DFT results

| Crystal | Case | Method | Remark | Result |
|---|---|---|---|---|
| clean Si(001)-(2×1) surface | reaction SiH2I2(g) → SiH2I* + I* (dissociative adsorption; the two halves go to neighbouring atoms of two dimers in one row) at whichever two nearby dimer atoms give the lowest path (bare Si and bare Si), 2.36 nm² slab cell | RPBE//r2SCAN+rVV10 | r2SCAN+rVV10 missed its lab check on barriers; a lower path may exist; a state with two lone dangling bonds may have a lower, spin-polarized form | forward reaction barrier from the adsorbed state 0.23 eV; transition state energy with respect to the isolated reactants 0.27 eV; barrier for the reverse reaction 1.92 eV; energetic span of the reaction path (largest rise from any state to a later one) 0.27 eV |
| fluorinated α-phase Al2O3(0001) with 15.3 F per square nanometre | ligand transfer F* + SiCl2(CH3)2 → Cl* + SiFCl(CH3)2, which hands Cl to a top Al atom (originally bonded to 3 O and 3 F), lateral cell area of 1.37 nm² | RPBE//r2SCAN+rVV10 | r2SCAN+rVV10 missed its lab check on barriers; a surface atom is also pulled from its site | intrinsic barrier from the adsorbed state 3.60 eV; TS energy relative to separated reactants 3.78 eV; reverse barrier height referenced to the adsorbed products 1.68 eV |
| α-cristobalite SiO2(101) with 4.9 Q3 silanols (single Si-OH) per nm² | reaction O-Zr(C5H5)(NMe2)2* + H2O → O-Zr(C5H5)(NMe2)(OH)* + HNMe2 (co-reactant's ligand exchange; following O-H* + ZrCp(NMe2)3 → O-Zr(C5H5)(NMe2)2* + HNMe2; the grafted Zr is bonded to one O of the surface), 1.63 nm² slab cell | ωB97M-V//r2SCAN+rVV10 | r2SCAN+rVV10 missed its lab check on barriers; a barrierless path may exist | forward reaction barrier from the adsorbed state 0.25 eV; transition state energy with respect to the isolated reactants -0.41 eV; E_b,rev referenced to the adsorbed products 0.64 eV; overall energy barrier including desorption (largest rise from any state to a later one) 0.40 eV |
| otherwise H-covered Si(001)-2×1 with rebonded SB steps | reaction PH3(g) → PH2* + H* (dissociative adsorption; PH2 goes to the Si atom and H to the Ge atom) at two neighbouring rebonded atoms at a step's foot (bare Si and bare Ge), 4.73 nm² cell | r2SCAN+rVV10 | this method missed its lab check on barriers | forward reaction barrier from the adsorbed state 0.16 eV; transition state energy with respect to the isolated reactants -1.00 eV; barrier for the reverse reaction 1.27 eV |
| clean tungsten (110) surface | reaction C6H6N* + H2O → aniline + OH* at a full inhibitor layer of aniline (bound by aniline → C6H6N* + ½ H2; 2.0 per nm²), lateral cell area: 1.48 nm² | rev-vdW-DF2//r2SCAN+rVV10 | r2SCAN+rVV10 missed its lab check on layers' densities and losses; a higher saddle may lie on the way; includes a rearrangement of the surface; the saddle covers only part of the step; the top comes before the co-reactant splits | transition-state energy relative to the adsorbed state 0.59 eV |
| amorphous Ta2O5 with 4.7 OH/nm² | reaction O-H* + Ru(EtCp)2 → O-Ru(EtCp)* + EtCpH (Ru(EtCp)2 = bis(ethylcyclopentadienyl)ruthenium) at a full inhibitor layer of (dimethylamino)trimethylsilane (bound by SiMe3(NMe2) + H* → SiC3H9* + C2H7N; 3.9 per nm²), less one molecule per cell,, lateral cell area: 1.27 nm² | rev-vdW-DF2//r2SCAN+rVV10 | not checked against measurements; crowded by its periodic images; one patch of a glass that a learned potential made; the slab has a lower form | transition-state energy relative to the adsorbed state 2.63 eV |
| amorphous InGaZnO4 with 6.9 OH/nm² | reaction O-H* + TiCl4 → O-TiCl3* + HCl (first ligand exchange), 1.16 nm² slab cell | HSE06-D3(BJ)//r2SCAN+rVV10 | r2SCAN+rVV10 missed its lab check on barriers; a barrierless path may exist; one patch of a glass that a learned potential made; other bonds change too | activation barrier relative to the start of the reaction pathway 1.17 eV; transition state energy with respect to the isolated reactants -1.24 eV; E_b,rev referenced to the adsorbed products 0.34 eV; overall energy barrier including desorption (largest rise from any state to a later one) 1.17 eV |
| β-Si3N4(0001) with NH2 and NH coverages of 6.0 and 6.0 nm⁻² | etch step (*N)SnF3 + HF(g) → *NH + SnF4(g) (HF breaking the last Sn-N back bond; once the site has reacted with 2 HF; Sn in place of the reacting Si atom; the site also has a dative bond to *NH; the site also has a dative bond to *NH2), periodic slab with a lateral area of 1.50 nm² | rev-vdW-DF2//r2SCAN+rVV10 | r2SCAN+rVV10 missed its lab check on barriers | ΔE‡ relative to the adsorbed reactants 1.11 eV; barrier height relative to the separated reactants 0.41 eV; reverse activation barrier with respect to the adsorbed final state 1.63 eV; overall energy barrier (largest increase from any state to a subsequent one, including desorption) 2.36 eV |
| clean molybdenum (110) surface | reaction [C6H5N]H* + Mo(NMe2)4 → [C6H5N]Mo(NMe2)3* + HNMe2 (Mo(NMe2)4 = tetrakis(dimethylamido)molybdenum) at a full inhibitor layer of aniline (bound by aniline → C6H6N* + ½ H2; 2.6 per nm²), less one molecule per cell,, lateral cell area: 1.54 nm² | optB88-vdW//r2SCAN+rVV10 | not checked against measurements; an unconfirmed saddle; its electronic state is in doubt | transition-state energy relative to the adsorbed state 0.35 eV |
| model native oxide of Cu: Cu2O(100), bridging OH coverage 5.6 per nm² | reaction Ru(C6H6)(chd) → Ru(C6H6)* + chd (Ru(C6H6)(chd) = (benzene)(1,3-cyclohexadiene)ruthenium), lateral cell area: 1.43 nm² | r2SCAN+rVV10 | this method missed its lab check on barriers; a lower path may exist; from a constrained structure, not a true saddle | transition-state energy relative to the adsorbed state 2.79 eV; TS energy relative to separated reactants 1.79 eV |
| clean iridium (111) surface | reaction HfCl4 → HfCl3* + Cl*, lateral cell area: 1.02 nm² | rev-vdW-DF2//r2SCAN+rVV10 | r2SCAN+rVV10 missed its lab check on barriers | transition-state energy relative to the adsorbed state 0.43 eV; TS energy relative to separated reactants -1.31 eV |
| clean TiN(100) surface | reaction [C4H12NSi]* + Mo(NMe2)4 → NMe2* + [C4H12NSi]Mo(NMe2)3* (Mo(NMe2)4 = tetrakis(dimethylamido)molybdenum) at a full inhibitor layer of bis(dimethylamino)dimethylsilane (bound by SiMe2(NMe2)2 → SiC4H12N* + C2H6N*; 1.1 per nm²), lateral cell area: 1.78 nm² | optB88-vdW//r2SCAN+rVV10 | not checked against measurements; a higher saddle may lie on the way; from a constrained structure, not a true saddle; its electronic state is in doubt | transition-state energy relative to the adsorbed state 4.25 eV |